{"formula": "α-gallium(III) nitride", "case": "Fe_Ga–Sc_Ga complex, charge +1, spin 2, about C1 symmetry, nucleus: Ga with 4 N at 1.92 to 1.98 Å, 3.23 Å from the atom with the most spin", "xc": "HSE06", "quadrupole coupling eQVzz/h of ⁶⁹Ga [MHz]": 18.3, "field-gradient asymmetry η": 0.41, "net spin on the atom (in its Voronoi cell) [electrons]": 0.014, "net s spin on the atom (in its PAW sphere) [electrons]": 0.004, "net p spin on the atom (in its PAW sphere) [electrons]": 0.011, "net d spin on the atom (in its PAW sphere) [electrons]": 0.001}
{"formula": "AlH(CH₃)₂* → AlH(CH₃)* + CH₃* on CH₃-precovered (8.6 nm⁻²) Al/Sc-terminated Al₃Sc(111)", "case": "1.16 nm² surface supercell", "xc": "r²SCAN+rVV10//rev-vdW-DF2", "remark": "the same calculation in rev-vdW-DF2 missed its lab check on clean surfaces' barriers; it binds differently on the clean surface", "energy of the transition state less that on the clean surface, both relative to the gas [eV]": 2.01}
{"formula": "diffusion of the pair of substitutional Si and a vacancy on Cu sites along the (211) twin boundary in θ-CuAl2", "xc": "r²SCAN", "remark": "not checked against measurements; a path might leave an antisite behind; a lower path may exist", "migration barrier (along [01-1]) [eV]": 1.66, "migration barrier (in the plane, perpendicular to [01-1]) [eV]": 1.66, "migration barrier in the easiest direction minus the bulk's [eV]": 0.60, "migration barrier in the easiest direction minus the bulk's, plus the segregation energy [eV]": 0.07}
{"formula": "the transition state of the gas-phase oxidative addition Mo(CH2CHCHCH2)2 + CH3CH2I → Mo(CH2CHCHCH2)2(C2H5)I", "case": "triplet path", "xc": "ωB97X-D3(BJ)", "magnitude of the imaginary frequency [cm-1]": 520, "total Hirshfeld charge on the first reactant's atoms [e]": -0.07, "net spin population on the first reactant's atoms": 1.57}
{"formula": "MoSi2", "sg": "I4/mmm", "case": "cleavage through a sheet of Re on Mo sites in the (001) plane, C11b structure, 2.44 Re per nm² or 1 per 4 primitive cells of the plane, neutral cell, cut between atomic planes 1.33 Å apart, with Si outermost on both sides", "xc": "RPBE on rescaled r²SCAN geometries", "remark": "not checked against measurements", "change in the rigid work of separation per Re atom (from the pure crystal's) [eV]": -0.18, "peak traction (in rigid separation, estimated at r2SCAN's peak opening) [GPa]": 32.4, "relative change in the peak traction (from the pure crystal's, estimated at r2SCAN's peak opening) [%]": 0.7}
{"formula": "NiSi₂/Ga₀.₆₇Sc₀.₃₃N/NiSi₂ stack in short circuit ((0001)-oriented wurtzite film, Si-terminated (111) electrodes)", "case": "8 cation planes thick, ordered alloy with zigzag chains of the rarer cation, fluorite-type NiSi2 strained to fit the film, abrupt single-domain model, planes counted from the interface that the polarization points away from", "xc": "r²SCAN+rVV10", "remark": "not checked against measurements", "mean cation Bader charge in cation plane 7 [e]": 1.69, "mean cation Bader charge in cation plane 8 [e]": 1.50}
{"formula": "the reaction WBr5(g) + 5/4 SiH4(g) → W(s) + 5/4 SiBr4(g) + 5/2 H2(g)", "xc": "CCSD(T) with measured sublimation enthalpies", "reaction enthalpy at 298 K [eV]": -3.49}
{"formula": "amorphous HfO₂ surface with an OH density of 6.7 nm⁻²", "case": "reaction O-H* + TaCl5 → O-TaCl4* + HCl (first ligand exchange), surface cell area 1.19 nm²", "xc": "ωB97M-V//r²SCAN+rVV10", "remark": "r2SCAN+rVV10 missed its lab check on barriers; a higher saddle may lie on the way; one patch of a glass that a learned potential made; the saddle covers only a later part of the step; the saddle covers only part of the step; the saddle may be that of another motion", "reverse barrier (largest rise from a minimum to a saddle) [eV]": 1.04}
{"formula": "polar orthorhombic (Pca21) ZrO2 with Lu on 6.25% of the cation sites and compensating vacancies on 1.56% of the O sites", "case": "(111) film at +2% biaxial strain, one quasi-random Zr30Lu2O63 cell, uniform polarization reversal through the tetragonal structure", "xc": "r²SCAN", "remark": "the same calculation in r2SCAN+rVV10 missed its lab check; the tetragonal structure is distorted; real films switch at far lower fields", "intrinsic coercive field from the path's steepest slope (forward) [MV/cm]": 5.8, "intrinsic coercive field from the path's steepest slope (backward) [MV/cm]": 4.6}
{"formula": "the gas-phase insertion Pt(CH3)2(CO)2 + SiCl2 → Pt(SiCl2CH3)(CH3)(CO)2", "xc": "ωB97M-V//ωB97X-D3(BJ)", "remark": "this method missed its lab check on transition metals' reaction enthalpies", "reaction enthalpy at 298 K [kJ/mol]": -246.5, "Gibbs energy of reaction at 100 °C and 1 bar [kJ/mol]": -180.0, "Gibbs energy of reaction at 200 °C and 1 bar [kJ/mol]": -161.9, "Gibbs energy of reaction at 300 °C and 1 bar [kJ/mol]": -144.0, "Gibbs energy of reaction at 400 °C and 1 bar [kJ/mol]": -126.2}
{"formula": "reaction Hf(CpH)Cl* → Hf(CpH)* + Cl* on Hf/N-terminated HfN(100)", "xc": "rev-vdW-DF2", "remark": "this method puts whole depositions too far uphill", "reaction energy (each species adsorbed separately) [eV]": 0.60}
{"formula": "α-cristobalite SiO₂(101) with a single-silanol density of 4.9 nm⁻²", "case": "reaction O-Zr(NEtMe)3* + H2S → O-Zr(NEtMe)2(SH)* + HNEtMe (co-reactant's ligand exchange; following O-H* + Zr(NEtMe)4 → O-Zr(NEtMe)3* + HNEtMe; the grafted Zr is bonded to one O and one OH of the surface), 1.63 nm² surface cell", "xc": "r²SCAN+rVV10", "remark": "not checked against measurements", "adsorption energy before reaction (negative if bound) [eV]": -0.50, "reaction energy (from the separated reactants to the separated products) [eV]": -0.22, "reaction energy (from the separated reactants to the separated products, at the best site found) [eV]": -0.51, "reaction energy (from the separated reactants to the adsorbed products, before desorption) [eV]": -1.19, "desorption energy of the gaseous product [eV]": 0.97}
{"formula": "w-aluminum nitride", "case": "Ge_Al–Ge_Al complex, charge +1, spin 1/2, about Cs symmetry, nucleus: Al with 4 N at 1.88 to 1.90 Å, 6.23 Å from the atom with the most spin, mean of 2 alike", "xc": "HSE06", "remark": "this charge is never the stable one; rough, as it's sensitive to the k-mesh; the isotropic part lacks core polarization", "isotropic ²⁷Al hyperfine coupling a [MHz]": 13.0, "axial ²⁷Al hyperfine coupling b (A∥ = a + 2b) [MHz]": 0.25}
{"formula": "added boron atom in amorphous Ti₃₇Al₂₇C₃₆", "case": "averaged over structural models, ZPE neglected", "xc": "RPBE on rescaled r²SCAN geometries", "remark": "not checked against measurements; a most stable site has a host atom moved to another place, and a lower one may have been missed; a learned potential made the glass", "solution energy at the most stable site (per atom, from α-rhombohedral B) [eV]": -0.82}
{"formula": "H-decorated O vacancy near the interface of amorphous SiO₂ on amorphous InGaZnO₄ (interface model 2)", "case": "in the amorphous InGaZnO₄, 6.6 Å away from interface 1", "xc": "HISS", "remark": "one site in one model; the defect moves or rebonds away from this site; a lower structure may be missing; the passivant doesn't stay bonded at the defect; its depth differs with its charge; not checked against measurements", "binding energy (positive if bound) relative to a free H atom (charge +2 before and after) [eV]": -0.17}
{"formula": "stepped Si(001)-(2×1) with rebonded SB steps, H-terminated except at the reaction site", "case": "reaction C2H4(g) → C2H4* (addition to dangling bonds; one C atom bonds to each site) at the two atoms of the upper terrace's last dimer (bare Si and bare Si), surface cell area 4.73 nm²", "xc": "r²SCAN+rVV10", "remark": "this method missed its lab check on barriers", "activation barrier (from the adsorbed state) [eV]": 0.01, "transition-state energy (relative to the separated reactants) [eV]": -0.49, "reverse barrier [eV]": 1.88}